Calculated properties

Compound & Symmetry & Theory & Remark & Result \\
\hline
Yb$_{4}$H$_{4}$BrCl$_{3}$ & #107 & DFT (PBEsol) & doubtful: it relaxed to a cell whose proportions differ from the given one's by over 8% & polycrystalline shear modulus in the Voigt-Reuss-Hill approximation 25.73 GPa; VRH-averaged elastic modulus E 63.37 GPa; maximum zone-centre phonon frequency ω$_{max}$ of the modelled cell 1051 cm⁻¹; mixing enthalpy with respect to P4/nmm YbHCl and P4/nmm YbHBr 7.754 meV atom⁻¹; Hill-averaged Poisson ratio 0.231; speed of sound (longitudinal, polycrystalline) 3.113 km/s \\
La$_{3}$InSn$_{3}$ & #12 & PET-OMat-S (machine-learned potential) & - & polycrystalline shear modulus in the Voigt-Reuss-Hill approximation 26.35 GPa; VRH-averaged elastic modulus E 67.65 GPa; Hill-averaged Poisson ratio 0.284; speed of sound (longitudinal, polycrystalline) 3.579 km/s; aggregate shear-wave velocity V$_{S}$ 1.967 km/s; Debye temperature from elastic constants 208.0 K \\
YNiAu & #14 & MACE-MPA-0 (machine-learned potential) & - & polycrystalline shear modulus in the Voigt-Reuss-Hill approximation 33.05 GPa; VRH-averaged elastic modulus E 89.01 GPa; Hill-averaged Poisson ratio 0.347; speed of sound (longitudinal, polycrystalline) 3.761 km/s; aggregate shear-wave velocity V$_{S}$ 1.823 km/s; Debye temperature from elastic constants 227.8 K \\
Sr$_{2}$CaO$_{3}$ & #70 & MACE-MPA-0 (machine-learned potential) & - & polycrystalline shear modulus in the Voigt-Reuss-Hill approximation 59.64 GPa; VRH-averaged elastic modulus E 146.2 GPa; Hill-averaged Poisson ratio 0.225 \\
ScAl3N4 & P-43m & optB86b-vdW & - & polycrystalline shear modulus in the Voigt-Reuss-Hill approximation 81.07 GPa; VRH-averaged elastic modulus E 211.6 GPa; mixing enthalpy with respect to F$\bar{4}$3m AlN and F$\bar{4}$3m ScN 82.29 meV atom⁻¹; Hill-averaged Poisson ratio 0.305; speed of sound (longitudinal, polycrystalline) 9.377 km/s; aggregate shear-wave velocity V$_{S}$ 4.968 km/s \\
KInS & #63 & PET-OMAD-S (machine-learned potential) & - & polycrystalline shear modulus in the Voigt-Reuss-Hill approximation 11.80 GPa; VRH-averaged elastic modulus E 30.42 GPa; Hill-averaged Poisson ratio 0.289; speed of sound (longitudinal, polycrystalline) 3.346 km/s; aggregate shear-wave velocity V$_{S}$ 1.822 km/s; Debye temperature from elastic constants 197.0 K \\
La3IrNi2Zn3 & P-62m & SevenNet-0 (machine-learned potential) & - & polycrystalline shear modulus in the Voigt-Reuss-Hill approximation 18.30 GPa; VRH-averaged elastic modulus E 50.95 GPa; stiffness matrix element C11 93.05 GPa; stiffness matrix element C12 62.15 GPa; stiffness matrix element C13 74.11 GPa; stiffness matrix element C33 114.9 GPa \\
Zn4Cd6SeSTe8 & P1 & Stillinger-Weber (force field) & - & polycrystalline shear modulus in the Voigt-Reuss-Hill approximation 23.04 GPa; VRH-averaged elastic modulus E 60.13 GPa; maximum zone-centre phonon frequency ω$_{max}$ of the modelled cell 394.4 cm⁻¹; mixing enthalpy with respect to Cm Zn$_{2}$Cd$_{3}$SeTe$_{4}$ and Cm Zn$_{2}$Cd$_{3}$STe$_{4}$ 0.011 meV atom⁻¹; Hill-averaged Poisson ratio 0.305; speed of sound (longitudinal, polycrystalline) 3.787 km/s \\